Task: estimate the DD-r2SCAN result for the Br_O defect in monoclinic hafnium oxide (P21/c, no. 14) (O site surrounded by 3 Hf atoms averaging 2.08 Å away, m_tot(q = 0) = 1 μB, m_tot(q = -1) = 0 μB) (remark: such barriers missed their lab check, and real ones can be far lower).
Answer: classical e⁻ capture barrier (CCD curve crossing, q_initial = 0) 0.00 eV and ΔEb for e⁻ capture (Marcus), initial charge state 0 0.01 eV